Simulation summary

An O atom (neighbours Ga at 1.81 Å (which has 4 O), Zn at 1.90 Å (4 O), Zn at 1.92 Å (4 O)) in low-density amorphous structure of InGaZnO4 at 4.75 grams per cubic centimetre (melt-quench model no. 5, without defects, 1 eV smearing, energy calibration from the experimental ZnO peak position) was studied in LAK with a full core hole on r2SCAN geometries (remark: such values missed their lab check; a learned potential made the glass), where its X-ray absorption onset E_onset at the O K edge (0.25 Mb criterion) equals 532.47 eV, its normalized first moment of the O K-edge XAS spectrum over 528–548 eV equals 538.47 eV, its energy position of peak 1 of 2 in the O K-edge X-ray absorption near-edge structure equals 534.8 eV and its energy of the 2nd of 2 peaks in the O K-edge XANES equals 547.0 eV.